First-principles data

According to r²SCAN + spin-orbit coupling, AgZnGaS3 [Cm, monoclinic] has a valence-band spin splitting of 0.00 meV, a VB spin-splitting coefficient α of 0.14 eV Å and a conduction-band spin splitting of 0.00 meV.
At the r²SCAN + spin-orbit coupling level, YAuGeTe3 [P21/m, monoclinic] shows a valence-band spin splitting of 0.00 meV, a VB spin-splitting coefficient α of 0.00 eV Å, a conduction-band spin splitting of 0.00 meV and a spin-splitting coefficient α_CB of 0.00 eV Å.
According to r²SCAN + spin-orbit coupling, C13H9Cl2N5OS2 [P-1] has a valence-band spin splitting of 0.00 meV, a VB spin-splitting coefficient α of 0.00 eV Å, a conduction-band spin splitting of 0.00 meV and a spin-splitting coefficient α_CB of 0.00 eV Å.
At the r²SCAN + spin-orbit coupling level, PaON [Pnma, orthorhombic] shows a valence-band spin splitting of 0.00 meV, a VB spin-splitting coefficient α of 0.00 eV Å, a conduction-band spin splitting of 0.00 meV and a spin-splitting coefficient α_CB of 0.00 eV Å.